Computed values

## c-In2O3, indium vacancy defect (VIn), charge +1, spin 1, on the In site with 6 O at a mean 2.19 Å, about C1 symmetry, nucleus: O with 1 O at 1.31 Å and 1 In at 2.47 Å, 3.66 Å from the atom with the most spin, mean of 2 alike
r²SCAN on HSE06 geometries results
remark: a lower, rearranged state exists; the state is in doubt
spin density integrated over the atom's Voronoi cell: 0.467 electrons

## clean (110) surface of molybdenum, C atom (bonded to H, O and 2 C) of intact adsorbed AlMe2(OiPr), adsorbed at an areal density of 0.89/nm²
PBEsol ΔSCF on r²SCAN+rVV10 geometries results
remark: not checked against measurements; at best metastable, as a reacted form is lower
core-level C 1s binding-energy shift (relative to C bonded to H, O and 2 C in gaseous AlMe2(OiPr), after adding the adsorbate-free surface's work function): -0.91 eV